Simulation summary

3C-SiC (F-43m) with V on 6.25% of the Si sites (3.0×10²¹ cm⁻³) (periodic array of neutral dopants, at the undoped r2SCAN lattice, site symmetry -42m, no spin-orbit coupling) was studied in HSE06 on r²SCAN geometries (remark: not checked against measurements; another form is close in energy, and other methods may prefer it), where its mean energy of the lowest majority-spin V d level in the conduction band (above the valence band edge) equals 3.38 eV, its bottom of the lowest majority-spin V d level in the conduction band (above the valence band edge) equals 2.91 eV, its top of the lowest majority-spin V d level in the conduction band (above the valence band edge) equals 3.98 eV, its filling of the lowest majority-spin V d level in the conduction band equals 0.0 % and its share on V of the lowest majority-spin V d level in the conduction band equals 62 %.